Task: estimate the rev-vdW-DF2 result for Nb 3-atom cluster on dimerized Si(100)-(2×1) carrying a single H on every dimer atom (best structure found, including reacted configurations) (remark: the same calculation in r2SCAN+rVV10 missed its lab check; an atom lies within the surface; it reacts with the surface, and a lower structure may well be missing; the program warned about an electronic state).
Answer: average binding energy per atom of the supported cluster, free-atom reference (positive = bound) 5.86 eV

Task: estimate the r2SCAN+rVV10 result for a supported Co_3 cluster on bare m-ZrO2(-111) (lowest-energy structure found, unreacted with the surface) (remark: this method missed its lab check).
Answer: average binding energy per atom of the supported cluster, free-atom reference (positive = bound) 2.98 eV

Q: What does r2SCAN+rVV10 give for a 3-atom Pd cluster on α-cristobalite SiO2(101) with 4.9 F per nm² (lowest form found, unreacted with the surface) (remark: this method missed its lab check)?
A: The average binding energy per atom of the supported cluster, free-atom reference (positive = bound) is 1.71 eV.

Q: What does rev-vdW-DF2 give for Ni_2 on bare wz-ZnO(10-10) (lowest-energy structure found, unreacted with the surface) (remark: the same calculation in r2SCAN+rVV10 missed its lab check; the program warned about an electronic state)?
A: The average binding energy per atom of the supported cluster, free-atom reference (positive = bound) is 3.07 eV.